DFT results

Task: estimate the r2SCAN ΔSCF on r2SCAN+rVV10 geometries result for a surface W atom (bonded to 2 O and 10 W, and to O and Ru of the adsorbate; 1.0 Å below the adsorbate-free surface's top heavy atom; W-O 1.98 to 2.17 Å, W-W 2.76 to 3.37 Å, W-adsorbate O 2.13 Å, W-adsorbate Ru 2.59 Å) beside reacted RuO4 (split into O2Ru (on W) and 2 × O (on W)) on (110) surface of tungsten with a 2×1 superstructure of oxygen in threefold hollows at half-monolayer coverage (coverage 0.88 per nm²) (remark: its lab check passed, but had no case like this; other products may be lower).
Answer: EB(W 4f7/2) (EF = 0, calibrated to one experimental line) 32.06 eV, W 4f7/2 chemical shift referenced to the substrate's own W 4f7/2 line 0.67 eV, initial-state contribution to the W 4f7/2 core-level shift relative to the substrate peak 0.82 eV and relaxation contribution to the W 4f7/2 chemical shift with respect to the substrate peak -0.15 eV